Ca2LiAuIn4 (Amm2) | r2SCAN | density of states within about 0.2 eV of the Fermi level: 0.321 states/eV per atom
Ca3ZnO (Pm-3m), +1% biaxial strain in the (110) plane | HISS | density of states within about 0.2 eV of the Fermi level: 0.408 states/eV per atom | energy relative to the unstrained cell: 1.246 meV/atom | mean in-plane stress, positive in tension: 0.968 GPa
Ta4N5 (I4/m), -1.5% uniaxial strain along [100] | r2SCAN | density of states within about 0.2 eV of the Fermi level: 0.159 states/eV per atom | energy relative to the unstrained cell: 4.237 meV/atom | uniaxial stress, positive in tension: -7.956 GPa
MgRh4Al3 (Cmmm), +1% biaxial strain in the (001) plane | r2SCAN | density of states within about 0.2 eV of the Fermi level: 0.175 states/eV per atom | energy relative to the unstrained cell: 2.960 meV/atom | mean in-plane stress, positive in tension: 3.641 GPa